Simulation summary

zinc-blende InP (space group F-43m), interstitial In, charge +2, spin 1/2, about Td symmetry, nucleus: In with 4 P at 2.62 Å and 6 In at 3.14 Å, part of the defect and with the most spin; r²SCAN on HSE06 geometries (remark: the isotropic part lacks core polarization; in a test radical the isotropic part was over 25% off the all-electron value); isotropic part of the ¹¹⁵In hyperfine interaction 6744 MHz; ¹¹⁵In dipolar hyperfine coupling T (A∥ = A_iso + 2T) 0.00 MHz
bixbyite diindium trioxide (space group Ia-3), F-N pair (F_i–N_O), charge -1, spin 1/2, about C1 symmetry, nucleus: In with 5 O at 2.12 to 2.27 Å and 1 F at 2.22 Å, 2.57 Å from the atom with the most spin; HSE06 (remark: a lower, rearranged state exists; the isotropic part lacks core polarization); isotropic part of the ¹¹⁵In hyperfine interaction -183 MHz; ¹¹⁵In dipolar hyperfine coupling T (A∥ = A_iso + 2T) 12.1 MHz
InGaZnO4 (indium gallium zinc oxide) (space group P2/m), Zn-Zn pair (Zn_Ga–Zn_Ga), Ga and Zn ordered in rows, charge -1, spin 1/2, about Cs symmetry, nucleus: In with 6 O at 2.16 to 2.21 Å, 3.28 Å from the atom with the most spin; r²SCAN on HSE06 geometries (remark: the isotropic part lacks core polarization); isotropic part of the ¹¹⁵In hyperfine interaction -15.5 MHz; ¹¹⁵In dipolar hyperfine coupling T (A∥ = A_iso + 2T) -0.09 MHz